Computed values

When the Ar–vacancy complex in Cu [Fm3̄m] (vacancies in equilibrium, under 1 bar of Ar, if no compound forms) is calculated with PBEsol on rescaled r2SCAN geometries (remark: not checked against measurements), the log₁₀ solubility of Ar (Ar/host atomic ratio) at 100 °C is -86.0, the log₁₀ solubility of Ar (Ar/host atomic ratio) at 400 °C is -50.5 and the log₁₀ solubility of Ar (Ar/host atomic ratio) at 800 °C is -34.0.